{"compound": "P/Cu(100)", "system": "P coverage 1.7 atoms/nm², lowest-energy site", "method": "r2SCAN+rVV10 on rescaled rev-vdW-DF2 geometries", "remark": "the same calculation in rev-vdW-DF2 missed its lab check on pure metals", "reaction energy ΔE of PH3(g) → P(ads) + 3/2 H2(g) (ΔE < 0 exothermic) [eV]": -1.26}
{"compound": "clean GaSb (110) facet", "system": "reaction Sb2(g) → Sb2* (adsorption of a growth species), 1.58 nm² slab cell", "method": "HSE06-D3(BJ)//r2SCAN+rVV10", "remark": "not checked against measurements", "adsorption energy (negative values indicate binding) [eV]": -2.43}
{"compound": "atomic O on the stepped Ir(211) surface", "system": "1.4 O atoms/nm², most stable site", "method": "RPBE on rescaled rev-vdW-DF2 geometries", "remark": "the same calculation in rev-vdW-DF2 missed its lab check on pure metals", "oxygen chemisorption energy (gas reference: H2O minus H2, exothermic negative) [eV]": 0.06}
{"compound": "one He atom on free-standing monolayer 1H-WS2 with a vacancy of one W and three of its S neighbours (cut from the upper face)", "method": "RPBE-D3(0) on r2SCAN+rVV10 geometries", "remark": "r2SCAN+rVV10 missed its lab check on the few such cases measured; the defect has reconstructed, with an atom moved to another site", "E_ads,phys (upper side, < 0 if bound) [eV]": -0.035, "adsorption energy (in its physisorption well on the way out below, negative if bound) [eV]": -0.041}
{"compound": "one He atom on free-standing graphene with a divacancy whose 4 rim atoms each carry one H", "method": "RPBE-D3(0) on r2SCAN+rVV10 geometries", "remark": "r2SCAN+rVV10 missed its lab check on the few such cases measured", "ΔE_ads in the physisorption well (negative when bound) [eV]": -0.031}
{"compound": "clean GaAs(001)-β2(2×4)", "system": "reaction Sb2(g) → Sb2* (adsorption of a growth species), 2.55 nm² slab cell", "method": "r2SCAN+rVV10", "remark": "not checked against measurements", "adsorption energy (negative values indicate binding) [eV]": -1.93}
{"compound": "one Xe atom on free-standing graphene with a hole left by removing the six carbons of one ring", "method": "rev-vdW-DF2 on r2SCAN+rVV10 geometries", "remark": "r2SCAN+rVV10 missed its lab check on the few such cases measured", "ΔE_ads in the physisorption well (negative when bound) [eV]": -0.168}
{"compound": "system of one Ar atom and an unsupported 1H-MoSe2 monolayer with one vacant Se site in its upper face", "method": "HSE06-D3(BJ) on r2SCAN+rVV10 geometries", "remark": "r2SCAN+rVV10 missed its lab check on the few such cases measured", "E_ads,phys (upper side, < 0 if bound) [eV]": -0.197, "adsorption energy (in its physisorption well on the way out below, negative if bound) [eV]": -0.130}
{"compound": "clean (110) InP", "system": "reaction As4(g) → As4* (adsorption of a growth species), periodic cell with a 1.47 nm² cross section", "method": "rev-vdW-DF2//r2SCAN+rVV10", "remark": "not checked against measurements", "adsorption energy, negative when bound [eV]": -0.80}
{"compound": "adatom of nitrogen on the CoSi(100) surface terminated by a mixed cobalt–silicon layer", "system": "N coverage 1.3 atoms/nm², lowest-energy site", "method": "r2SCAN+rVV10 on rescaled rev-vdW-DF2 geometries", "remark": "the same calculation in rev-vdW-DF2 missed its lab check on pure metals; the slab may have a lower magnetic state; the clean slab may be magnetic", "reaction energy ΔE of NH3(g) → N(ads) + 3/2 H2(g) (ΔE < 0 exothermic) [eV]": 0.84}
{"compound": "atomic O on the W(100) surface", "system": "1.2 O atoms/nm², most stable site", "method": "rev-vdW-DF2", "remark": "this method missed its lab check on pure metals", "oxygen chemisorption energy (gas reference: H2O minus H2, exothermic negative) [eV]": -1.80}
{"compound": "atomic F on the N-terminated ε-TaN(10-11) surface", "system": "F coverage 1.2 atoms/nm², lowest-energy site", "method": "RPBE on rescaled rev-vdW-DF2 geometries", "remark": "the same calculation in rev-vdW-DF2 missed its lab check on pure metals", "reaction energy of HF(g) → F* + ½ H2(g), negative if exothermic [eV]": -2.23}
{"compound": "one H2 molecule on free-standing monolayer 1H-WS2 with a vacancy of one W and three of its S neighbours (cut from the upper face)", "method": "rev-vdW-DF2 on r2SCAN+rVV10 geometries", "remark": "r2SCAN+rVV10 missed its lab check on the few such cases measured; the defect has reconstructed, with an atom moved to another site; the molecule can also react with the sheet", "E_ads,phys (upper side, < 0 if bound) [eV]": -0.072}
{"compound": "C_ad on ScSi(010) (Sc termination)", "system": "b > a > c, C at 1.7 atoms nm⁻², global-minimum site", "method": "RPBE on rescaled rev-vdW-DF2 geometries", "remark": "the same calculation in rev-vdW-DF2 missed its lab check on pure metals", "chemisorption energy of C for μ_C = E(CH4) − 2 E(H2) (gas-phase references, negative if exothermic) [eV]": 2.79}
{"compound": "one O2 molecule on free-standing graphene with a six-atom pore (one ring)", "method": "RPBE-D3(0) on r2SCAN+rVV10 geometries", "remark": "r2SCAN+rVV10 missed its lab check on the few such cases measured; the molecule can also react with the sheet", "ΔE_ads in the physisorption well (negative when bound) [eV]": -0.121}
{"compound": "atomic B on the Al-terminated γ-TiAl(110) surface", "system": "indices of the four-atom cell, 1.5 B atoms/nm², most stable site", "method": "rev-vdW-DF2", "remark": "this method missed its lab check on pure metals", "reaction energy ΔE of BH3(g) → B(ads) + 3/2 H2(g) (ΔE < 0 exothermic) [eV]": -0.37}
{"compound": "clean InN(000-1)-2×2 with In adatoms", "system": "reaction AlCH3(g) → AlCH3* (adsorption of a growth species), 1.30 nm² cell", "method": "HSE06-D3(BJ)//r2SCAN+rVV10", "remark": "not checked against measurements; a bond of the slab itself opens", "adsorption energy (negative values indicate binding) [eV]": -6.18}
{"compound": "single He atom on free-standing 1H-MoS2 (monolayer), O_S substitutional defect on the upper face", "method": "rev-vdW-DF2 on r2SCAN+rVV10 geometries", "remark": "r2SCAN+rVV10 missed its lab check on the few such cases measured", "E_ads,phys (upper side, < 0 if bound) [eV]": -0.029}
{"compound": "adatom of sulfur on the NiSi(010) surface terminated by a mixed nickel–silicon layer", "system": "in the b < a < c setting, S surface density 1.7 atoms/nm², global-minimum site", "method": "r2SCAN+rVV10 on rescaled rev-vdW-DF2 geometries", "remark": "the same calculation in rev-vdW-DF2 missed its lab check on pure metals", "sulfur chemisorption energy (gas reference: H2S minus H2, exothermic negative) [eV]": -2.02}
{"compound": "F_ad on IrSi(011) (Si termination)", "system": "in the b < a < c setting, F surface density 1.3 atoms/nm², global-minimum site", "method": "RPBE on rescaled rev-vdW-DF2 geometries", "remark": "the same calculation in rev-vdW-DF2 missed its lab check on pure metals", "reaction energy of HF(g) → F* + ½ H2(g), negative if exothermic [eV]": -1.45}
{"compound": "GaN(000-1) surface with hydrogen adatoms", "system": "reaction GaH(g) → GaH* (adsorption of a growth species), 0.75 ML H coverage, 1.05 nm² surface cell", "method": "r2SCAN+rVV10", "remark": "not checked against measurements", "adsorption energy (negative values indicate binding) [eV]": -1.58}